Crystal, System, Theory, Remark, "σ_ion (total, electron impact, 50 eV) [Å²]", "σ_ion (total, electron impact, 70 eV) [Å²]", "σ_ion (total, electron impact, 100 eV) [Å²]", "σ_ion (total, electron impact, 200 eV) [Å²]", "σ_ion (total, electron impact, 500 eV) [Å²]", "σ_ion (total, electron impact, 1000 eV) [Å²]"
gaseous Ru(CO)(N2), name: carbonyl(dinitrogen)ruthenium, binary-encounter-Bethe (BEB) theory on G0W0 levels//ωB97X-D3(BJ), not checked against measurements, 12.9, 13.7, 13.5, 11.1, 6.75, 4.15
gaseous Nb(OMe)2, name: dimethoxoniobium, binary-encounter-Bethe (BEB) theory on G0W0 levels//ωB97X-D3(BJ), not checked against measurements, 15.5, 16.3, 15.9, 12.7, 7.54, 4.59
gaseous Sb(vinyl)2, name: divinylantimony, binary-encounter-Bethe (BEB) theory on G0W0 levels//ωB97X-D3(BJ), not checked against measurements, 15.5, 15.7, 14.8, 11.2, 6.33, 3.78
gaseous LaEt3, name: triethyllanthanum, binary-encounter-Bethe (BEB) theory on G0W0 levels//ωB97X-D3(BJ), not checked against measurements, 26.0, 26.7, 25.4, 19.4, 11.1, 6.64
gaseous IrH(PF3), name: hydrido(trifluorophosphine)iridium, binary-encounter-Bethe (BEB) theory on G0W0 levels//ωB97X-D3(BJ), not checked against measurements, 13.2, 14.1, 14.1, 11.8, 7.31, 4.53
gaseous SnMe3, name: trimethyltin, binary-encounter-Bethe (BEB) theory on G0W0 levels//ωB97X-D3(BJ), not checked against measurements, 14.4, 14.6, 13.7, 10.4, 5.86, 3.50
gaseous ZnMe(OPh), name: methyl(phenoxo)zinc, binary-encounter-Bethe (BEB) theory on G0W0 levels//ωB97X-D3(BJ), not checked against measurements, 20.2, 21.5, 21.3, 17.5, 10.7, 6.69
gaseous Sb(OEt), name: ethoxoantimony, binary-encounter-Bethe (BEB) theory on G0W0 levels//ωB97X-D3(BJ), not checked against measurements, 12.1, 12.5, 11.9, 9.25, 5.34, 3.22